DFT results

Calculations on MgHg4Se2Te3 [I-4m2] with r2SCAN yield a volume of 32.3 A^3/atom.